With PBEsol, we obtain for HfCoSi [Pnma, orthorhombic] ([001], [100] shear strain component = +1.8%) a density of states within about 0.4 eV of the Fermi level of 0.682 states/eV per atom, an energy relative to the unstrained cell of 1.731 meV/atom and a shear stress of 2.146 GPa. With rev-vdW-DF2, we obtain for Hf3ZrSe3Te5 [P3m1, trigonal] (at a pressure of 3 GPa) a density of states within about 0.4 eV of the Fermi level of 0.292 states/eV per atom.